Computed values

The point defect Cu_Hf in ordered Hf₀.₅Zr₀.₅O₂ [Pc, #7] (an ordered alloy, in its lowest form at each charge) was studied in HSE06 hybrid DFT (remark: the supercell may bias an open shell's anisotropy; not checked against measurements), where its shift of the defect formation energy on -1.5% hydrostatic volume change, q = -1, Fermi level pinned at the valence band maximum equals -28 meV, its shift of the defect formation energy on +1.5% hydrostatic volume change, q = -1, Fermi level pinned at the valence band maximum equals 22 meV, its change in defect formation energy at -2% biaxial strain in the (001) plane for charge state -1, with the Fermi level at the VBM equals -133 meV, its change in defect formation energy at +2% biaxial strain in the (001) plane for charge state -1, with the Fermi level at the VBM equals 40 meV, its change in defect formation energy at -1% strain under uniaxial stress along [100], charge state -1, Fermi level at the VBM equals -25 meV and its change in defect formation energy at +1% strain under uniaxial stress along [100], charge state -1, Fermi level at the VBM equals 13 meV.

A vacancy of Hf in HfO2 [Pca21] (in its lowest form at each charge) was studied in HSE06 hybrid DFT (remark: a doubtful state; not checked against measurements), where its shift of the defect formation energy on -1.5% hydrostatic volume change, q = -4, Fermi level pinned at the valence band maximum equals 227 meV, its shift of the defect formation energy on +1.5% hydrostatic volume change, q = -4, Fermi level pinned at the valence band maximum equals -231 meV, its change in defect formation energy at -2% biaxial strain in the (001) plane for charge state -4, with the Fermi level at the VBM equals 142 meV, its change in defect formation energy at +2% biaxial strain in the (001) plane for charge state -4, with the Fermi level at the VBM equals -363 meV, its change in defect formation energy at -1% strain under uniaxial stress along [100], charge state -4, Fermi level at the VBM equals -25 meV and its change in defect formation energy at +1% strain under uniaxial stress along [100], charge state -4, Fermi level at the VBM equals 11 meV.